DFT results

Within HSE06, ScTaO4 (scandium tantalate) in C2/c ((001) in-plane biaxial strain of -2.4%) is found to have a maximum distance from Sc to its first-shell neighbors of 2.344 Å and a strain component in the direction normal to (001) of 2.301 %.
Y2ZrScP2 in Immm ((001) in-plane biaxial strain of -1.6%) was studied in r²SCAN, where its maximum distance from Sc to its first-shell neighbors equals 2.831 Å and its strain component in the direction normal to (001) equals 0.965 %.
ScAg3As2O8 in C2/m (8 GPa) was studied in HSE06, where its maximum distance from Sc to its first-shell neighbors equals 2.081 Å and its relative change in volume ΔV/V0 equals -7.136 %.
ScGe (scandium monogermanide) in Cmcm was studied in r²SCAN, where its maximum distance from Sc to its first-shell neighbors equals 3.037 Å.
Within r²SCAN, YSc2AlN4 in Cmmm ((010) in-plane biaxial strain of +3.6%) is found to have a maximum distance from Sc to its first-shell neighbors of 2.332 Å and a strain component in the direction normal to (010) of -2.979 %.
Within r²SCAN, ScMo5 in C2/m (at 12 GPa) is found to have a maximum distance from Sc to its first-shell neighbors of 3.128 Å and a relative change in volume ΔV/V0 of -5.048 %.
Sc3In3Ga2N8 in P2/m ((010) in-plane biaxial strain of +2.4%) was studied in r²SCAN, where its maximum distance from Sc to its first-shell neighbors equals 2.334 Å and its strain component in the direction normal to (010) equals -1.276 %.
ScBrI2 in C2/m (6 GPa) was studied in HSE06+D3, where its maximum distance from Sc to its first-shell neighbors equals 2.800 Å and its relative change in volume ΔV/V0 equals -19.93 %.